Calculated properties

| crystal | system | functional | remark | axial component of the ⁴⁷Ti hyperfine tensor, (A∥ − a_iso)/2 [MHz] |
|---|---|---|---|---|
| m-hafnia | titanium atom occupying a hafnium lattice site (Ti_Hf), charge -2, spin 1, about C1 symmetry, nucleus: Ti with 7 O at 2.14 to 2.34 Å, part of the defect and with the most spin | PBEsol on HSE06 geometries | transition-metal guests' couplings missed their lab check; the orbital term is left out, and may be large | -2.93 |